Simulation summary

PET-OMat-S (machine-learned potential) gives Sc5GeSe5 (C2/m, monoclinic) a G_Hill of 45.32 GPa, a polycrystalline Young's modulus (Hill) of 111.0 GPa, a Hill-averaged Poisson ratio of 0.225, a speed of sound (longitudinal, polycrystalline) of 5.219 km/s, a polycrystalline transverse sound velocity of 3.109 km/s and an elastic-constant Debye temperature T_D of 364.1 K.

PET-OMat-S (machine-learned potential) gives MnCd6 (Cmcm, orthorhombic) a G_Hill of 18.38 GPa, a polycrystalline Young's modulus (Hill) of 49.81 GPa, a highest Γ-point phonon frequency of the simulation cell of 194.3 cm⁻¹, a Hill-averaged Poisson ratio of 0.355, a speed of sound (longitudinal, polycrystalline) of 3.158 km/s and a polycrystalline transverse sound velocity of 1.498 km/s.

MACE-MPA-0 (machine-learned potential) gives ordered Ga0.8Al0.2As (Cm, monoclinic) a G_Hill of 33.77 GPa, a polycrystalline Young's modulus (Hill) of 87.01 GPa, a Hill-averaged Poisson ratio of 0.288, a Vickers hardness (empirical model) of 5.100 GPa, a speed of sound (longitudinal, polycrystalline) of 4.866 km/s and a polycrystalline transverse sound velocity of 2.655 km/s.

PET-MAD-S 1.6 (machine-learned potential) predicts that Sc5CuSe6S2 (R3m, rhombohedral) has a G_Hill of 22.63 GPa, a polycrystalline Young's modulus (Hill) of 60.84 GPa, a highest Γ-point phonon frequency of the simulation cell of 348.1 cm⁻¹, an excess enthalpy over a mechanical mixture of F-43m Sc5CuS8 and F-43m Sc5CuSe8 of 2.071 meV/atom, a Hill-averaged Poisson ratio of 0.344 and a speed of sound (longitudinal, polycrystalline) of 4.782 km/s.

PET-OMat-S (machine-learned potential) predicts that Rb3KNa2Li2Te4 (Fmm2, orthorhombic) has a G_Hill of 8.67 GPa, a polycrystalline Young's modulus (Hill) of 22.23 GPa, a highest Γ-point phonon frequency of the simulation cell of 250.7 cm⁻¹, an excess enthalpy over a mechanical mixture of P-4m2 K2NaLiTe2 and P-4m2 Rb2NaLiTe2 of 1.932 meV/atom, a Hill-averaged Poisson ratio of 0.281 and a speed of sound (longitudinal, polycrystalline) of 2.898 km/s.

PET-OMat-S (machine-learned potential) gives Pd2Cu2Ag3 (Cm) a G_Hill of 33.34 GPa, a polycrystalline Young's modulus (Hill) of 91.62 GPa, a highest Γ-point phonon frequency of the simulation cell of 186.0 cm⁻¹, an excess enthalpy over a mechanical mixture of C2/m Pd2Ag5 and C2/m Pd2Cu5 of 54.57 meV/atom, a Hill-averaged Poisson ratio of 0.374 and a speed of sound (longitudinal, polycrystalline) of 4.021 km/s.

MACE-MPA-0+D3(BJ) (machine-learned potential) gives SnWMoS6 (Cm, monoclinic) a G_Hill of 31.95 GPa, a polycrystalline Young's modulus (Hill) of 78.86 GPa and a Hill-averaged Poisson ratio of 0.234.

PET-MAD-S 1.6 (machine-learned potential) gives ScZrGe4 (Amm2, orthorhombic) a G_Hill of 66.35 GPa, a polycrystalline Young's modulus (Hill) of 160.6 GPa, a Hill-averaged Poisson ratio of 0.210, a speed of sound (longitudinal, polycrystalline) of 5.304 km/s, a polycrystalline transverse sound velocity of 3.212 km/s and an elastic-constant Debye temperature T_D of 400.6 K.

DFT-PBEsol predicts that Mg4Zn3O7 (Imm2, orthorhombic) has a G_Hill of 95.57 GPa, a polycrystalline Young's modulus (Hill) of 241.4 GPa and a Hill-averaged Poisson ratio of 0.263.

PET-OMat-S (machine-learned potential) predicts that Fe6AlGaSi4 (P6/mmm) has a G_Hill of 100.3 GPa, a polycrystalline Young's modulus (Hill) of 252.1 GPa, a second-order elastic constant C11 of 347.7 GPa, a second-order elastic constant C12 of 132.8 GPa, a second-order elastic constant C13 of 69.48 GPa and a second-order elastic constant C33 of 325.6 GPa.

PET-OMAD-S (machine-learned potential) gives PdPt3Cu2Al2 (Fmm2) a G_Hill of 73.54 GPa, a polycrystalline Young's modulus (Hill) of 195.8 GPa, a highest Γ-point phonon frequency of the simulation cell of 351.9 cm⁻¹, an excess enthalpy over a mechanical mixture of Pmmm Pt2CuAl and Pmmm Pd2CuAl of -6.626 meV/atom, a Hill-averaged Poisson ratio of 0.331 and a speed of sound (longitudinal, polycrystalline) of 4.666 km/s.

PET-OMat-S (machine-learned potential) gives Nb10FeCo (I4/mmm) a G_Hill of 25.84 GPa, a polycrystalline Young's modulus (Hill) of 73.96 GPa, a highest Γ-point phonon frequency of the simulation cell of 235.3 cm⁻¹, an excess enthalpy over a mechanical mixture of P4/mmm Nb5Fe and P4/mmm Nb5Co of 3.357 meV/atom, a Hill-averaged Poisson ratio of 0.431 and a speed of sound (longitudinal, polycrystalline) of 5.030 km/s.

MACE-MPA-0 (machine-learned potential) predicts that Pt5NiCu4 (P4/mmm, tetragonal) has a G_Hill of 67.11 GPa, a polycrystalline Young's modulus (Hill) of 179.0 GPa, a second-order elastic constant C11 of 304.2 GPa, a second-order elastic constant C12 of 92.02 GPa, a second-order elastic constant C13 of 155.5 GPa and a second-order elastic constant C33 of 205.5 GPa.

PET-OMat-S (machine-learned potential) predicts that YRuSn2 (Cmcm, orthorhombic) has a G_Hill of 37.39 GPa, a polycrystalline Young's modulus (Hill) of 99.05 GPa, a Hill-averaged Poisson ratio of 0.324, a speed of sound (longitudinal, polycrystalline) of 4.223 km/s, a polycrystalline transverse sound velocity of 2.153 km/s and an elastic-constant Debye temperature T_D of 256.3 K.

DFT-PBEsol predicts that LiFeHf2O6 (R3, rhombohedral) has a G_Hill of 59.91 GPa, a polycrystalline Young's modulus (Hill) of 157.1 GPa, a second-order elastic constant C11 of 257.3 GPa, a second-order elastic constant C12 of 120.5 GPa, a second-order elastic constant C13 of 74.30 GPa and a second-order elastic constant C33 of 211.7 GPa.

PET-MAD-S 1.6 (machine-learned potential) gives CaMg2CdSe4 (I4/mmm, tetragonal) a G_Hill of 37.08 GPa, a polycrystalline Young's modulus (Hill) of 92.88 GPa, a second-order elastic constant C11 of 117.1 GPa, a second-order elastic constant C12 of 30.34 GPa, a second-order elastic constant C13 of 36.18 GPa and a second-order elastic constant C33 of 123.6 GPa.